Simulation summary

r²SCAN predicts that KTl₂Br₃ (space group C2/m) has a computed widest gap near the Fermi level of 3.246 eV and a computed gap between filled and empty levels of 3.246 eV. vdW-DF2 predicts that the point defect Ni_{Ti}⁰ in Ti₂Ni₃Cu (space group P3̄m1) (supercell size: 36 atoms) (remark: doubtful: a reported test of magnetic order or of stability may not show what is said of it) has a density of states within about 0.4 eV of the Fermi level of 0.828 states/eV per atom. MACE-MPA-0 (machine-learned potential) predicts that ordered Ba₂.₅Ca₀.₅Mg₂ (space group P4/mmm) (remark: without LO-TO splitting) has a highest zone-center phonon frequency of 149 cm⁻¹. optPBE-vdW gives the point defect V_{Zn}⁰ in Hf₅ZnSb₃ (space group P6₃/mcm) (36-atom supercell, referenced to the pure elements) (remark: doubtful: it includes the strain energy of another functional's geometry) a formation energy of 1.22 eV. PBEsol gives the (100) surface plane of Ti₂Ir (space group I4/mmm) (6.1-Å-thick slab) a computed band gap of 0.00 eV. v2-sregTM gives Hf₂VC₃ (space group P3̄m1) a density of states within about 0.2 eV of the Fermi level of 0.377 states/eV per atom. PBEsol+SOC gives a (0001) film of CoPd (about 8 Å thick ({111} on the underlying cubic axes), with Pt for the outermost Pd) a net magnetic moment of 1.00 μB per atom. BEEF-vdW predicts that Ni₃Fe₂Pt (space group P1) has a net magnetic moment of 1.31 μB per atom. MS1 gives Mg₂La₃In (space group P4/mmm) (remark: doubtful: it includes the strain energy of another functional's geometry) a formation energy of -0.28 eV per atom. r²SCAN gives the point defect V_{Mg}⁰ (site 1 of 2) in ordered Mg₀.₅Cd₀.₂₅Zn₀.₂₅O (space group P4/mmm) (supercell size: 32 atoms) (remark: doubtful: the moment doesn't fit the electron count, so bands are partly filled on this k-mesh) a net spin moment of the cell of 1.731 μB and a largest spin moment on one atom of 0.224 μB. vdW-DF-cx predicts that RhCoZnSn (space group F-43m) has a density of states within about 0.4 eV of the Fermi level of 0.603 states/eV per atom, a spin polarisation near the Fermi level of 4.19 % and a largest spin moment on one atom of 0.197 μB. PBEsol predicts that AuCuNi₃Sn₂ (space group P1) has a density of states within about 0.4 eV of the Fermi level of 0.668 states/eV per atom. r2SCAN+D3(BJ) gives Cl substituting for O (site 2 of 3) in Ba3Ru2O7 (space group I4/mmm) (3.57% Cl) a density of states within about 0.4 eV of the Fermi level of 0.310 states/eV per atom, a spin polarisation near the Fermi level of -69.94 %, a net spin moment of the cell of 16.05 μB and a largest spin moment on one atom of 1.353 μB. r2SCAN+SOC gives the point defect S_{P} in skutterudite YRu₄P₁₂ (1 of 24 replaced) (remark: doubtful: it includes the strain energy of another functional's geometry) a substitution energy of -0.29 eV. PBEsol+DMFT predicts that Ca₆CoNiMn₂O₁₂ (space group R32) (remark: not the ground state) has a largest lasting moment of a d shell in the paramagnet of 2.927 μB and a largest instantaneous moment of a d shell of 3.119 μB. r²SCAN gives the point defect Hf_{Cr}⁰ in ordered Hf₀.₅Ti₀.₅Cr₂ (space group F4̄3m) (supercell size: 24 atoms) a mean outward shift of the defect site's first shell of neighbours of 0.105 Å and a largest shift of a host atom of 0.113 Å.